{"compound": "BiFTe", "space_group": "P6₃mc, hexagonal", "system": "+2% (0001) biaxial strain, out-of-plane dimension fixed", "method": "r2SCAN+D3(BJ)-ATM", "calculated direct band gap [eV]": 1.611}
{"compound": "Si₁₁Sn", "space_group": "Pmm2, orthorhombic", "method": "PET-OMAD-S (machine-learned potential)", "remark": "without LO-TO splitting", "top zone-centre optical mode [cm^-1]": 495}
{"compound": "AlF₆Pt", "space_group": "C2/m, monoclinic", "method": "rVV10", "remark": "without LO-TO splitting", "top zone-centre optical mode [cm^-1]": 633}
{"compound": "Al₃C₂NTi₆", "space_group": "Cm, monoclinic", "system": "ε_biax = +2.4% in the (010) plane", "method": "DFT (r2SCAN)", "maximum first-shell bond length around carbon [angstrom]": 2.142, "relative change in the (010) interplanar spacing [%]": -0.978}
{"compound": "B₂Rh₃Sc", "space_group": "P6/mmm, hexagonal", "system": "keeping the YRh₃B₂ lattice", "method": "DFT (r2SCAN)", "ρ × λ parallel to the c axis [10⁻¹⁶ Ω m²]": 5.982}
{"compound": "Al₄Ge₃O₁₄Si", "space_group": "R3̄m, rhombohedral", "method": "DFT-PBEsol", "calculated electronic band gap [eV]": 2.66}
{"compound": "Ag₂BaSn₃", "space_group": "P6/mmm, hexagonal", "method": "PET-OMat-S (machine-learned potential)", "remark": "without LO-TO splitting", "top zone-centre optical mode [cm^-1]": 147}
{"compound": "post-perovskite magnesium metagermanate", "system": "+1% (100) biaxial strain, out-of-plane dimension fixed", "method": "DFT (r2SCAN)", "total energy per atom referenced to zero strain [meV/atom]": 2.680, "average in-plane stress (tensile positive) [GPa]": 4.598}
{"compound": "As₂In₅P₂Sb", "space_group": "Cm, monoclinic", "system": "under uniaxial strain of +1.6% in the [100] direction, other dimensions fixed", "method": "DFT (r2SCAN)", "lowest zone-center optical phonon frequency (negative if imaginary) [cm^-1]": 43.54}
{"compound": "Ta3NbRh4In2", "space_group": "Amm2", "system": "+0.8% biaxial strain in the (010) plane", "method": "hybrid DFT (HSE06)", "electronic DOS in a window of about ±0.2 eV centered on the Fermi energy [states/eV per atom]": 0.400, "total energy per atom referenced to zero strain [meV/atom]": 1.886, "average in-plane stress (tensile positive) [GPa]": 2.221}
{"compound": "KScTe₂", "space_group": "P6₃/mmc, hexagonal", "method": "DFT (LDA)", "electron effective mass m* [mₑ]": 0.54}
{"compound": "AuCaCuLa", "space_group": "Amm2, orthorhombic", "method": "hybrid DFT (HSE06)", "calculated electronic band gap [eV]": 0.00}
{"compound": "FeB-type TiSi", "space_group": "Pnma", "method": "PET-OMAD-S (machine-learned potential)", "lowest zone-center optical phonon frequency (negative if imaginary) [cm^-1]": 170.8}
{"compound": "AlCaPt₂Ti", "space_group": "I4̄m2, tetragonal", "method": "MACE-MPA-0 (machine-learned potential)", "bulk modulus B_0 [GPa]": 98}
{"compound": "RaSrSTe", "space_group": "R3m", "method": "DFT-PBEsol", "electron effective mass m* [mₑ]": 0.40}
{"compound": "SrSi2-type barium silicide", "method": "SevenNet-l3i5 (machine-learned potential)", "lowest zone-center optical phonon frequency (negative if imaginary) [cm^-1]": 51.61}
{"compound": "In₃IrRhTi₃", "space_group": "P6̄, hexagonal", "method": "DFT (r2SCAN)", "remark": "doubtful: the average over energy may be far from the value at the Fermi level itself, and can even change the other way", "electronic DOS in a window of about ±0.2 eV centered on the Fermi energy [states/eV per atom]": 0.390}
{"compound": "Se₃Sn₂Sr", "space_group": "P3̄m1, trigonal", "method": "DFT-PBEsol", "mass per unit volume [g/cm³]": 5.574, "⟨d_NN⟩ [angstrom]": 3.021, "lattice parameter a [angstrom]": 4.284, "c [angstrom]": 10.53, "average Sr-site bond length (6 nearest neighbors) [angstrom]": 3.076}
{"compound": "GeNiTi", "space_group": "Pnma, orthorhombic", "method": "PET-OMAD-S (machine-learned potential)", "bulk modulus B_0 [GPa]": 161}
{"compound": "Hg₄MgSe₅", "space_group": "R3m, rhombohedral", "method": "rev-vdW-DF2", "average volume per atom [Å³/atom]": 30.0}
{"compound": "Sn3InO", "space_group": "Pm-3m", "system": "-2% biaxial strain in the (001) plane", "method": "hybrid DFT (HSE06)", "calculated electronic band gap [eV]": 0.00}
{"compound": "AlB₄P₄Sb", "space_group": "I4̄, tetragonal", "method": "DFT (LDA)", "remark": "doubtful: it includes the strain energy of another functional's geometry", "formation energy per atom [eV per atom]": -0.20}
{"compound": "YZrSb", "space_group": "P4/nmm", "method": "DFT-PBEsol", "formation energy per atom [eV per atom]": -0.90}
{"compound": "Cd5ZnSSe5", "space_group": "R3", "method": "DFT-PBEsol", "electron effective mass m* [mₑ]": 0.07}